First-principles data

rhombohedral Y2AuZn16 (#160), (0001) slab; RPBE (remark: on the YZn3 side of (0001), next to Y and Zn); dissociation barrier of adsorbed CO (RPBE) 1.16 eV; RPBE activation energy for CO dissociation from the gas phase 0.51 eV; RPBE energy of CO fragments coadsorbed on neighboring sites -0.96 eV; DFT-RPBE transition state energy for dissociative chemisorption of CO 0.513 eV